First-principles data

BEEF-vdW on rescaled rev-vdW-DF2 geometries predicts that O in place of one Si atom 6.1 Å below the Si-terminated CoSi2(111) surface (O relaxes off the site) (remark: the same calculation in rev-vdW-DF2 missed its lab check on pure metals; the thin clean slab is slightly more stable with its upper planes slid; in this small cell a structure with slid planes lies lower) has an incorporation energy of O in place of Si (vs. gaseous H2O less H2 for O, crystalline Si for the removed atom) of 2.79 eV.

RPBE on rescaled rev-vdW-DF2 geometries gives tantalum incorporated at one Si lattice site 3.0 Å beneath the NiSi2(111) surface (Si-terminated) (remark: the same calculation in rev-vdW-DF2 missed its lab check on pure metals) a formation energy of substitutional Ta on the Si site (referenced to the elemental solids) of 0.51 eV and a ΔE_seg (this site minus the equivalent site at 4.6 Å depth) of -0.23 eV.

RPBE on rescaled rev-vdW-DF2 geometries gives the F_Ni substitutional defect in the first atomic layer of the Ni-terminated δ-Ni2Si(100) surface (b < a < c setting, F relaxes off-site) (remark: the same calculation in rev-vdW-DF2 missed its lab check on pure metals; the clean slab may be magnetic) an E_sub (F from HF(g) − ½ H2(g), Ni to FM bulk Ni) of -0.53 eV.

RPBE on rescaled rev-vdW-DF2 geometries gives Ru/Si-terminated RuSi(110) (CsCl structure) with one Si atom at a depth of 4.2 Å replaced by Cu (remark: the same calculation in rev-vdW-DF2 missed its lab check on pure metals) a formation energy of substitutional Cu on the Si site (referenced to the elemental solids) of 1.39 eV.

BEEF-vdW on rescaled rev-vdW-DF2 geometries predicts that a single Cu-for-Ta substitution 0.8 Å under the terminating Si plane of TaSi2(10-12) (remark: the same calculation in rev-vdW-DF2 missed its lab check on pure metals) has a formation energy of substitutional Cu on the Ta site (referenced to the elemental solids) of 1.58 eV and a ΔE_seg (this site minus the equivalent site at 4.2 Å depth) of -1.81 eV.

r2SCAN+rVV10 on rescaled rev-vdW-DF2 geometries predicts that Pt(111) with one Pt atom 4.6 Å below the surface replaced by Ta (remark: the same calculation in rev-vdW-DF2 missed its lab check on pure metals) has a formation energy of substitutional Ta on the Pt site (referenced to the elemental solids) of -3.85 eV.

RPBE on rescaled rev-vdW-DF2 geometries predicts that Sn in place of one Si atom 0.5 Å below the Si-terminated tetragonal WSi2(112) surface (remark: the same calculation in rev-vdW-DF2 missed its lab check on pure metals) has a substitution energy E_sub (Sn from solid α-Sn, Si to solid Si) of 0.29 eV and a ΔE_seg (this site minus the equivalent site at 4.4 Å depth) of -1.90 eV.

RPBE on rescaled rev-vdW-DF2 geometries predicts that Al/Ni-terminated NiAl(110) with one Al atom 4.2 Å below the surface replaced by Ti (remark: the same calculation in rev-vdW-DF2 missed its lab check on pure metals) has a formation energy of substitutional Ti on the Al site (referenced to the elemental solids) of 0.42 eV.